Simulation summary

(11-20)-oriented MgRbSbBr6 surface (space group P312), 10.6 Å film | DFT (r2SCAN) | specific surface energy: 0.15 J/m²
Au5Cu4Ga2 (space group C2/m), (001) surface, 9.6 Å film | hybrid DFT (HSE06) (remark: doubtful: it includes the strain energy of another functional's geometry) | specific surface energy: 0.92 J/m²
EuCd2Sb2 (space group P-3m1), (0001) surface, 7.4 Å film | PBEsol+SOC | specific surface energy: 0.43 J/m²
(10-11)-oriented Zn4Pd2Pt3 surface (space group P-3m1), 10.1 Å film | DFT (LDA) (remark: doubtful: it includes the strain energy of another functional's geometry) | specific surface energy: 1.81 J/m²
(100)-oriented TiZr3N4 surface (space group I4/mmm), 9.0 Å film | PET-OMat-S (machine-learned potential) | specific surface energy: 1.10 J/m²
(11-20)-oriented Mo6Ta surface (space group R-3), 17.6 Å film | DFT (r2SCAN) | specific surface energy: 3.29 J/m²
(010)-oriented InCu2Pt3 surface (space group Cmmm), 6.0 Å film | BEEF-vdW (remark: doubtful: it includes the strain energy of another functional's geometry) | specific surface energy: 1.24 J/m²
(100)-oriented Ti3ZrGe2 surface (space group I4mm), 3.7 Å film | HSEsol (remark: doubtful: it includes the strain energy of another functional's geometry) | specific surface energy: 2.25 J/m²
(001)-oriented PdScP surface (space group Pnma), 3.7 Å film | HISS (remark: doubtful: it includes the strain energy of another functional's geometry) | specific surface energy: 1.68 J/m²
(100)-oriented Co2LuGe2 surface (space group I4/mmm), 7.7 Å film | PET-OMat-S (machine-learned potential) | specific surface energy: 1.69 J/m²
RbNa2Bi (space group Pmmn), (010) surface, 10.8 Å film | hybrid DFT (HSE06) | specific surface energy: 0.26 J/m²
(110)-oriented CuAg4Mg5 surface (space group P4/mmm), 9.1 Å film | PET-OMat-S (machine-learned potential) | specific surface energy: 0.84 J/m²